{"formula": "SrAgCrSe3", "sg": "#11", "case": "Br substitutional on Se (next to 3 Ag and 1 Cr), 16.7% Br-doped", "xc": "TPSS", "net μ_spin per cell [Bohr magnetons]": 7, "largest local magnetic moment (spin contribution) [Bohr magnetons]": 3.420}
{"formula": "ordered Mg0.75Zn0.25O", "sg": "#215", "case": "neutral Zn-site vacancy, 32-atom simulation cell", "xc": "PBEsol+D3(BJ)", "net μ_spin per cell [Bohr magnetons]": 2, "largest local magnetic moment (spin contribution) [Bohr magnetons]": 0.215}
{"formula": "γ-nickel orthosilicate", "case": "C substitutional on O, 12.5% C-doped", "xc": "DFT-PBEsol", "remark": "doubtful: the moment doesn't fit the electron count, so bands are partly filled on this k-mesh", "net μ_spin per cell [Bohr magnetons]": 5.093, "largest local magnetic moment (spin contribution) [Bohr magnetons]": 1.578}
{"formula": "calcium tungstate (CaWO4)", "sg": "#15", "case": "Hf substitutional on Ca, substituted fraction x = 1/4", "xc": "DFT (r2SCAN)", "remark": "doubtful: the moment doesn't fit the electron count, so bands are partly filled on this k-mesh", "net μ_spin per cell [Bohr magnetons]": 1.111, "largest local magnetic moment (spin contribution) [Bohr magnetons]": 0.492}
{"formula": "Al6As5Sb", "sg": "#6", "case": "neutral As-site vacancy (site 2 of 5), 24-atom simulation cell", "xc": "DFT-PBEsol", "remark": "doubtful", "net μ_spin per cell [Bohr magnetons]": 0.104, "largest local magnetic moment (spin contribution) [Bohr magnetons]": 0.009}
{"formula": "Ca2Ga2O5", "sg": "#46", "case": "Zn substitutional on Ga (6-fold site), substituted fraction x = 1/8", "xc": "DFT (r2SCAN)", "remark": "doubtful: the moment doesn't fit the electron count, so bands are partly filled on this k-mesh", "net μ_spin per cell [Bohr magnetons]": 0.778, "largest local magnetic moment (spin contribution) [Bohr magnetons]": 0.122}
{"formula": "LiNbFeSn", "sg": "#216", "case": "neutral Sn-on-Fe antisite, 32-atom simulation cell", "xc": "DFT-PBEsol", "remark": "doubtful: the moment doesn't fit the electron count, so bands are partly filled on this k-mesh", "net μ_spin per cell [Bohr magnetons]": 1.629, "largest local magnetic moment (spin contribution) [Bohr magnetons]": 0.147}
{"formula": "Ba3ScIr2O9", "sg": "#164", "case": "Y substitutional on Ba (site 1 of 2), substituted fraction x = 1/6", "xc": "hybrid DFT (HSE06)", "remark": "doubtful", "net μ_spin per cell [Bohr magnetons]": 3, "largest local magnetic moment (spin contribution) [Bohr magnetons]": 1.029}
{"formula": "wurtzite gallium phosphide", "case": "Se substitutional on Ga, 4.17% Se-doped", "xc": "mBEEF", "net μ_spin per cell [Bohr magnetons]": 1, "largest local magnetic moment (spin contribution) [Bohr magnetons]": 0.223}
{"formula": "wurtzite magnesium selenide", "case": "Sb substitutional on Mg, substituted fraction x = 1/24", "xc": "DFT-PBEsol", "net μ_spin per cell [Bohr magnetons]": 1, "largest local magnetic moment (spin contribution) [Bohr magnetons]": 0.355}
{"formula": "ordered Mg0.5Cd0.25Hg0.25Se", "sg": "#1", "case": "Sb substitutional on Hg, substituted fraction x = 1/4", "xc": "r2SCAN+D4", "net μ_spin per cell [Bohr magnetons]": 1, "largest local magnetic moment (spin contribution) [Bohr magnetons]": 0.376}
{"formula": "Ca4IrO6", "sg": "#167", "case": "Fe substitutional on Ir, substituted fraction x = 1/4", "xc": "r2SCAN+rVV10", "net μ_spin per cell [Bohr magnetons]": 5, "largest local magnetic moment (spin contribution) [Bohr magnetons]": 1.786}
{"formula": "YHBrI", "sg": "#187", "case": "Hf substitutional on Y (site 2 of 2), substituted fraction x = 1/8", "xc": "r2SCAN+rVV10", "net μ_spin per cell [Bohr magnetons]": 1, "largest local magnetic moment (spin contribution) [Bohr magnetons]": 0.289}
{"formula": "BeCd3Te4", "sg": "#121", "case": "Au substitutional on Cd (site 1 of 2), substituted fraction x = 1/15", "xc": "DFT (r2SCAN)", "remark": "doubtful: the moment doesn't fit the electron count, so bands are partly filled on this k-mesh", "net μ_spin per cell [Bohr magnetons]": 0.751, "largest local magnetic moment (spin contribution) [Bohr magnetons]": 0.136}
{"formula": "ZnWO4", "sg": "P2/c", "case": "La substituting for W, 1 in 4", "xc": "HLE16", "net μ_spin per cell [Bohr magnetons]": 3, "largest local magnetic moment (spin contribution) [Bohr magnetons]": 0.811}
{"formula": "Y6ZnGeN8", "sg": "#111", "case": "neutral N-site vacancy (next to 3 Y and 1 Zn), 32-atom simulation cell", "xc": "r2SCAN+D3(BJ)-ATM", "remark": "doubtful: the cell isn't fully relaxed", "net μ_spin per cell [Bohr magnetons]": 0.974, "largest local magnetic moment (spin contribution) [Bohr magnetons]": 0.053}